First-principles data

formula  case  theory  remark  result
(2×1)-reconstructed Ge(100) surface with each dimer atom capped by a single H  etch step (*Ge)2(*GeH)GeH + N2O(g) → (*Ge)2GeH-O-*GeH + N2(g) (N2O inserting O into the Ge-Ge dimer bond), 1.28 nm² cell  HSE06-D3(BJ)//r²SCAN+rVV10 with a ωB97M-V cluster correction  not checked against measurements  adsorption energy of the pre-reaction complex (negative if exothermic) -0.15 eV; ΔE_rxn with reactants and products at infinite separation -3.47 eV; ΔE_rxn from isolated reactants to adsorbed products (before desorption) -3.58 eV; E_des of the gaseous product 0.11 eV
GaN(11-20) clean surface  reaction Mg(C5H5)2(g) → MgC5H5* + C5H5* (dissociative adsorption; MgC5H5 goes to the Ga atom and C5H5 to the N atom) at two bonded surface atoms (bare Ga and bare N), 1.14 nm² cell  RPBE//r²SCAN+rVV10  not checked against measurements  precursor-state adsorption energy before reaction (negative = bound) 0.12 eV
m-WO3(001), clean surface  etch step NF3(g) → F (on 1 W) + NF2 (on 1 O) (NF3 breaking its N-F bond), 1.08 nm² cell  HSE06-D3(BJ)//r²SCAN+rVV10  not checked against measurements  adsorption energy of the unreacted molecule (negative = exothermic) -0.35 eV; reaction energy referenced to the separated reactants -0.25 eV
HfF4(100) with one added HfF4 unit  ligand transfer F* + Sn(acac)2 → acac* + SnF(acac), which hands acac to the added Hf atom (originally bonded to 6 F), 1.52 nm² cell  r²SCAN+rVV10  not checked against measurements  adsorption energy of the unreacted molecule (negative = exothermic) -1.69 eV; ΔE (separated reactants → separated products) -1.07 eV; energy of reaction from the isolated reactants to the adsorbed products, without desorption -2.56 eV; energy to desorb the gaseous product 1.48 eV; E_rxn for the most stable form of the surface found, isolated reactants to isolated products -1.26 eV
β-Si3N4(0001) with 6.0 NH2 and 6.0 NH per nm²  etch step (*N)SiF3 + COF2(g) → *N(COF) + SiF4(g) (COF2 breaking the last Si-N back bond; once the site has reacted with 2 HF; the site also has a dative bond), 1.50 nm² cell  r²SCAN+rVV10  not checked against measurements; the reference surface relaxed to a lower form  adsorption energy of the pre-reaction complex (negative if exothermic) -0.46 eV; ΔEr for the most favorable site identified (isolated reactants → isolated products) -1.16 eV
alpha-cristobalite SiO2 (101) surface, single silanol coverage 4.9 /nm²  reaction O-SiH2(NEt2)* + O3 → O-SiH(NEt2)(OOOH)* (oxidant's insertion; following O-H* + SiH2(NEt2)2 → O-SiH2(NEt2)* + HNEt2; the grafted Si is bonded to one O of the surface), 1.63 nm² cell  HSE06-D3(BJ)//r²SCAN+rVV10  not checked against measurements  precursor-state adsorption energy before reaction (negative = bound) -0.17 eV; energy of reaction, from isolated reactants to product -3.62 eV; reaction energy relative to the separated reactants, product at the best site found -3.92 eV
(100) face of silicon in the 2×1 reconstruction, with each dimer passivated by one NH2 and one H and NH2 confined to one side of the row  etch step (*Si)2(*SiH)Si(NH2) + HCl(g) → (*Si)2SiCl(NH2) + *SiH2 (HCl breaking the Si-Si dimer bond), 1.18 nm² cell  RPBE//r²SCAN+rVV10  not checked against measurements; a proton is already shared or passed in the adsorbed state  adsorption energy of the pre-reaction complex (negative if exothermic) -0.26 eV
hydroxylated bixbyite In2O3(111), with 3.4 bridging OH per nm²  etch step *In + *OH + HF(g) → *In-F + H2O(g) (HF turning OH into H2O), 1.78 nm² cell  HSE06-D3(BJ)//r²SCAN+rVV10  not checked against measurements  adsorption energy of the pre-reaction complex (negative if exothermic) -0.97 eV; ΔE_rxn with reactants and products at infinite separation -0.38 eV; ΔEr for the most favorable site identified (isolated reactants → isolated products) -0.38 eV; ΔE_rxn from isolated reactants to adsorbed products (before desorption) -1.24 eV
uncovered (010) surface of beta-phase Ga2O3  etch step COF2(g) → COF (on 1 Ga and 1 O) + F (on 2 Ga), with the surface's Ga-O parted (COF2 breaking its C-F bond), 1.37 nm² cell  r²SCAN+rVV10  not checked against measurements; the surface is metastable, as it has a lower form  adsorption energy of the pre-reaction complex (negative if exothermic) -0.91 eV; ΔE_rxn from isolated reactants to product -3.64 eV
SiC (4H polytype, (11-20) face, H-covered)  reaction Al(CH3)3(g) + H* → Al(CH3)2* + CH4(g) (exchange with a surface group; the two bonds swap partners) at a surface Si atom, 1.07 nm² cell  rev-vdW-DF2//r²SCAN+rVV10  not checked against measurements  energy of adsorption of the unreacted species (exothermic taken as negative) -0.63 eV; reaction energy with reactants and products at infinite separation -0.25 eV; E(adsorbed products before desorption) − E(separated reactants) -0.42 eV; energy of desorption of the volatile reaction product 0.17 eV
(-111) surface of monoclinic ZrO2, hydroxylated with 4.5 bridging OH per nm²  reaction O-Zr(OtBu)3* + H2O → O-Zr(OH)(OtBu)2* + tBuOH (co-reactant's ligand exchange; following O-H* + Zr(OtBu)4 → O-Zr(OtBu)3* + tBuOH; the grafted Zr is bonded to two O of the surface), 1.33 nm² cell  r²SCAN+rVV10  not checked against measurements  energy of adsorption of the unreacted species (exothermic taken as negative) -1.26 eV; reaction energy with reactants and products at infinite separation -0.14 eV; E(adsorbed products before desorption) − E(separated reactants) -0.73 eV; energy of desorption of the volatile reaction product 0.59 eV
InAs(110) clean surface  reaction H2S(g) → SH* + H* (dissociative adsorption; SH goes to the In atom and H to the As atom) at two bonded surface atoms (bare In and bare As), 1.57 nm² cell  r²SCAN+rVV10  not checked against measurements  precursor-state adsorption energy before reaction (negative = bound) -0.79 eV; energy of reaction, from isolated reactants to product -0.83 eV
fluorinated α-Al2O3(0001), with 10.2 F per nm²  ligand transfer F* + Ga(NMe2)3 → NMe2* + GaF(NMe2)2, which hands NMe2 to a top Al atom (originally bonded to 2 O and 2 F), 1.37 nm² cell  rev-vdW-DF2//r²SCAN+rVV10  not checked against measurements; the starting site has a lower form  adsorption energy of the unreacted molecule (negative = exothermic) -1.91 eV; ΔE (separated reactants → separated products) 0.06 eV; energy of reaction from the isolated reactants to the adsorbed products, without desorption -1.52 eV; energy to desorb the gaseous product 1.58 eV
α-AlF3(01-12) at its fivefold site  ligand transfer F* + SiCl4 → Cl* + SiFCl3, which hands Cl to a top Al atom (originally bonded to 5 F; already with 1 Cl in place of as many F), 1.92 nm² cell  ωB97M-V//r²SCAN+rVV10  not checked against measurements  adsorption energy of the unreacted molecule (negative = exothermic) -0.69 eV
LaF3(0001)  ligand transfer F* + HBr → Br* + HF, which hands Br to a top La atom (originally bonded to 9 F), 1.33 nm² cell  HSE06-D3(BJ)//r²SCAN+rVV10  not checked against measurements  adsorption energy of the unreacted molecule (negative = exothermic) -0.53 eV; ΔE (separated reactants → separated products) -0.43 eV; energy of reaction from the isolated reactants to the adsorbed products, without desorption -0.90 eV; energy to desorb the gaseous product 0.47 eV
AlSb(110) clean surface  reaction SiH4(g) → SiH3* + H* (dissociative adsorption; SiH3 goes to the Sb atom and H to the Al atom) at two bonded surface atoms (bare Al and bare Sb), 1.61 nm² cell  HSE06-D3(BJ)//r²SCAN+rVV10  not checked against measurements  precursor-state adsorption energy before reaction (negative = bound) -0.52 eV; energy of reaction, from isolated reactants to product -0.78 eV
AlN(000-1) under H coverage  reaction Zn(C2H5)2(g) + H* → ZnC2H5* + C2H6(g) (exchange with a surface group; the molecule's C atom bonds to the surface group's H atom, and the rest of the molecule stays on the surface) at a surface N atom, H on three top atoms in four, 1.00 nm² cell  RPBE//r²SCAN+rVV10  not checked against measurements  energy of adsorption of the unreacted species (exothermic taken as negative) 0.06 eV; reaction energy with reactants and products at infinite separation -0.39 eV; E(adsorbed products before desorption) − E(separated reactants) -0.20 eV; energy of desorption of the volatile reaction product -0.19 eV
Si0.5Ge0.5(100)(2×1) with two H per dimer (one on each atom)  etch step (*Ge)2(*GeH)SiH + H2O2(g) → (*Ge)(*GeH)SiH(OH) + *Ge(OH) (H2O2 breaking the Si-Ge back bond), at the Si that starts bonded to H at 1.49, Ge at 2.38, Ge at 2.39 and Ge at 2.45 Å, whose 2.39 Å bond breaks, 1.22 nm² cell  HSE06-D3(BJ)//r²SCAN+rVV10  not checked against measurements; one random arrangement of the alloy  adsorption energy of the pre-reaction complex (negative if exothermic) -0.28 eV; ΔE_rxn from isolated reactants to product -3.55 eV
hydroxylated wurtzite ZnO(0001) with 5.6×10¹⁴ cm⁻² bridging OH groups  reaction OH* + tBuOH → OtBu* + H2O (surface group's replacement), 1.08 nm² cell  r²SCAN+rVV10  not checked against measurements; the polar slab has an unscreened field  precursor-state adsorption energy before reaction (negative = bound) -1.32 eV; energy of the separated products relative to the separated reactants, at the best site found -0.18 eV
InN(0001) with co-adsorbed H on surrounding sites  reaction NH3(g) + Cl* → NH2* + HCl(g) (exchange with a surface group; the molecule's H atom bonds to the surface group's Cl atom, and the rest of the molecule stays on the surface) at a surface In atom, H on three top atoms in four, a neighbouring In bears H, 1.30 nm² cell  rev-vdW-DF2//r²SCAN+rVV10  not checked against measurements  precursor-state adsorption energy before reaction (negative = bound) -1.62 eV; energy of the separated products relative to the separated reactants 0.75 eV
(110) surface of MgF2  ligand transfer F* + BCl3 → Cl* + BFCl2, which hands Cl to a top Mg atom (originally bonded to 5 F; already with 1 Cl in place of as many F), 1.58 nm² cell  rev-vdW-DF2//r²SCAN+rVV10  not checked against measurements  adsorption energy of the unreacted molecule (negative = exothermic) -0.78 eV; energy of reaction from the isolated reactants to the adsorbed products, without desorption -0.10 eV
hydroxylated monoclinic-phase HfO2 (-111), OH site density 2.3 per nm² terminal plus 2.3 per nm² bridging  reaction O-H* + FeCp2 → O-Fe(C5H5)* + CpH (first ligand exchange), 1.31 nm² cell  RPBE//r²SCAN+rVV10  not checked against measurements  precursor-state adsorption energy before reaction (negative = bound) 0.32 eV; energy of the separated products relative to the separated reactants 1.95 eV; energy of the separated products relative to the separated reactants, at the best site found 1.70 eV
clean c(4×4)β-reconstructed AlAs(001) surface  reaction HCl(g) → Cl* + H* (dissociative adsorption) at the two atoms of one dimer (bare As and bare As), the dimer is the middle one of its block, 1.28 nm² cell  RPBE//r²SCAN+rVV10  not checked against measurements  energy of adsorption of the unreacted species (exothermic taken as negative) 0.07 eV; reaction energy ΔEr with respect to the isolated reactants 0.91 eV
adsorbate-free W(110)  reaction AlCl3 → AlCl2* + Cl* (dissociative adsorption), 1.13 nm² cell  RPBE//r²SCAN+rVV10  not checked against measurements  precursor-state adsorption energy before reaction (negative = bound) -1.38 eV; energy of reaction, from isolated reactants to product -1.48 eV; reaction energy relative to the separated reactants, product at the best site found -1.59 eV
adsorbate-free Re(0001)  reaction Ti(NMe2)4 → Ti(NMe2)3* + NMe2* (dissociative adsorption), 1.05 nm² cell  r²SCAN+rVV10  not checked against measurements  precursor-state adsorption energy before reaction (negative = bound) -3.70 eV; energy of reaction, from isolated reactants to product -3.14 eV; reaction energy relative to the separated reactants, product at the best site found -3.82 eV
GaSb(110) clean surface  reaction Te(C2H5)2(g) → TeC2H5* + C2H5* (dissociative adsorption; TeC2H5 goes to the Sb atom and C2H5 to the Ga atom) at two bonded surface atoms (bare Ga and bare Sb), 1.58 nm² cell  HSE06-D3(BJ)//r²SCAN+rVV10  not checked against measurements  precursor-state adsorption energy before reaction (negative = bound) -1.64 eV; energy of reaction, from isolated reactants to product -0.96 eV; reaction energy relative to the separated reactants, product at the best site found -1.83 eV